DFT results

Compound  System  Functional  Remark  Core-level Ga 2p binding-energy shift (relative to its element's mean in the defect-free film) [eV]
InGaZnO4 quenched into the amorphous state at 270 K ps⁻¹  Ga atom (with a share of the trapped electrons; neighbours O at 1.89, 1.90 and 1.91 Å; nearest metal Ga at 2.37 Å; 2.28 Å from the defect) at interstitial H (charge -1; as a hydroxyl; nearest metals Ga at 2.3 Å, Ga at 2.6 Å, In at 2.9 Å, Ga at 2.9 Å and Zn at 3.0 Å)  r2SCAN ΔSCF  not checked against measurements; a learned potential made the glass; metals trap two of the electrons, and in HSE06 such forms are almost never as stable as charge +1; includes a lasting rearrangement of the glass; without the cell's charged background, about 0.2 eV higher per unit of positive charge  0.03
am-Ga2O3  Ga atom (neighbours O at 1.81, 1.84, 1.85 and 1.91 Å; nearest metal Ga at 3.12 Å; 2.4 Å from the defect) at interstitial H (charge +1; as a hydroxyl; nearest metals Ga at 2.3 Å, Ga at 2.4 Å, Ga at 2.4 Å, Ga at 2.8 Å and Ga at 3.0 Å)  LAK ΔSCF on r2SCAN geometries  not checked against measurements; a learned potential made the glass; without the cell's charged background, about 0.2 eV higher per unit of positive charge  0.53